DFT results

Cd4HgTe5 (R3m), at 8 GPa by Stillinger-Weber (force field) (remark: without LO-TO splitting) → highest phonon wavenumber at q = 0 (without LO–TO splitting) 232 cm⁻¹
hexagonal intermetallic TaRu3 (P63/mmc) by HSE06 (remark: without LO-TO splitting) → highest phonon wavenumber at q = 0 (without LO–TO splitting) 240 cm⁻¹
orthorhombic strontium yttrium copper selenide SrYCuSe3 (Cmcm) by HSE06 (remark: without LO-TO splitting) → highest phonon wavenumber at q = 0 (without LO–TO splitting) 208 cm⁻¹
rhombohedral CdTlPSe (R3m) by PBEsol (remark: without LO-TO splitting) → highest phonon wavenumber at q = 0 (without LO–TO splitting) 282 cm⁻¹